DFT results

A W dopant on a Si site in wurtz-stannite Cu$_2$ZnSiS$_4$ (1 in every 4 substituted) was studied in r²SCAN+D3(BJ) (remark: doubtful: it includes the strain energy of another functional's geometry), where its ΔE$_{sub}$ equals 2.10 eV.